Calculated properties

Formula	Space group	System	Functional	Remark	Result
orthorhombic ordered LaGa$_{1.5}$Al$_{0.5}$	Fmmm	-	r2SCAN	-	shear modulus 55.9 GPa; Young's modulus 133 GPa; Poisson ratio 0.19; density 5.85 g/cm³; hydrostatic bulk modulus 69.7 GPa; universal anisotropy index 0.13
tetragonal TiTa$_{5}$Ir$_{2}$	P-4m2	-	r2SCAN	-	elastic constant (C11) 490 GPa; elastic constant (C12) 129 GPa; elastic constant (C13) 130 GPa; elastic constant (C33) 470 GPa; elastic constant (C44) 98.4 GPa; elastic constant (C66) 99.8 GPa
(C6H10O4N2)Cl2	P-1	-	r2SCAN+rVV10	-	quadrupole coupling size (Cl) 4.49 MHz; highest NQR line (Cl) 2.45 MHz
tetragonal CaMnGe	P4/nmm	-	r2SCAN	-	nearest neighbours (Mn–Ge) 2.63 Å; nearest neighbours (Ca–Ge) 3.11 Å
HfS3	Cmcm	-	r2SCAN+rVV10	-	mean Bader charge (Hf) 2.18 e; mean Bader charge (S) -0.73 e
tetragonal Sr$_{2}$Au$_{3}$ZnAl$_{4}$	P-4m2	-	r2SCAN	metallic, and in good metals electrons carry most of the heat	bulk over shear modulus 2.60; longitudinal sound speed 3.99 km/s; transverse sound speed 2.01 km/s; mean sound speed 2.26 km/s; Debye temperature 244 K; minimum lattice thermal conductivity 0.59 W/(m K)
trigonal Ac$_{3}$Al$_{2}$CrO$_{9}$	P-3m1	-	r2SCAN+U	-	electron effective mass 2.40 m_e
cubic Sr$_{2}$Pd$_{21}$As$_{6}$	Fm-3m	-	r2SCAN	-	states at the Fermi level 0.28 per eV per atom
hexagonal Hf$_{3}$Cu$_{4}$Ge$_{2}$	P-62m	-	r2SCAN	-	electrons per atom (filled shells, Ge 4p) 3.3; band centre from the Fermi level (filled shells, Ge 4p) -3.72 eV
monoclinic RbAgRe$_{2}$O$_{8}$	C2/m	-	HSE06	-	computed band gap 4.22 eV
monoclinic VCrC	P2$_{1}$/c	-	r2SCAN	-	nearest neighbours (Cr–C) 1.97 Å; nearest neighbours (V–C) 2.00 Å
tetragonal SrAmTiO$_{4}$	I4mm	-	r2SCAN+U	-	volume 13.5 Å³/atom
cubic Ba$_{6}$Ge$_{2}$ON	Fm-3m	-	r2SCAN+rVV10	-	reflectance (450 nm) 37 %; reflectance (550 nm) 33 %; reflectance (633 nm) 31 %; reflectance (650 nm) 31 %
orthorhombic ordered Ba$_{0.5}$Sr$_{0.5}$Ge$_{2}$	Immm	-	r2SCAN	-	wavelength (dip in reflectance) 630 nm; reflectance (dip in reflectance) 36 %
monoclinic ordered Hf$_{0.5}$Ti$_{0.5}$I$_{3}$	C2/m	-	r2SCAN+U+rVV10 shifted to the HSE06 gap	-	computed onset above band gap 0.14 eV; onset of direct absorption at 10 per μm 1.93 eV; direct absorption at 589 nm 16 per μm; efficiency of an ideal solar cell 0.5 μm thick by direct absorption 23.7 %
rhombohedral Ba$_{3}$AgSbO$_{6}$	R-3c	121Sb Mössbauer spectrum	r2SCAN	-	isomer shift against InSb (Sb) 7.46 mm/s; quadrupole coupling (Sb) -0.34 mm/s; field gradient Vzz (Sb) 0.78 ×10²¹ V/m²; field gradient's asymmetry (Sb) 0.00